Task: estimate the B2GP-PLYP-D3(BJ)//ωB97X-D3(BJ) result for the reaction Si(O)H<sub>2</sub>(g) + e⁻ → Si(O)H(g) + H⁻(g) (remark: not checked against measurements).
Answer: E<sub>th</sub> (thermochemical, 0 K) 2.92 eV

Task: estimate the LAK on r²SCAN geometries result for a Zn atom (bonded to 4 O at 1.87 to 2.13 Å) (the lower in coupling of 2 such) in amorphous phase of In-Ga-Zn-O with 1:1:4 cation stoichiometry (defect-free, quenched sample 2) (remark: such values missed their lab check; a learned potential made the glass).
Answer: zinc-67 quadrupolar coupling C_Q -31.1 MHz

Task: estimate the DD-PBE0 on HSE06 geometries result for the C<sub>O</sub>–C<sub>Si</sub> center in alpha-quartz silica (space group P3<sub>2</sub>21) (charge +1, spin 1/2, about C1 symmetry).
Answer: total carbon spin population 0.70 electrons, total oxygen spin population 0.28 electrons and total silicon spin population 0.01 electrons

Q: What does HISS + transition-state theory with a kT/h prefactor give for host O atom near the interface of a-Al<sub>2</sub>O<sub>3</sub> on a-InGaZn<sub>4</sub>O<sub>7</sub> (1.9 Å into the amorphous Al2O3 from interface 1, total charge +1, reaction: O-H → H on another O, sought towards the channel's middle) (remark: one path at one site in one model; not checked against measurements)?
A: The log₁₀ of the forward reaction rate (s⁻¹) including zero-point energy at 125 °C is -8.0 and the log₁₀ of the forward reaction rate (s⁻¹) including zero-point energy at 400 °C is 0.8.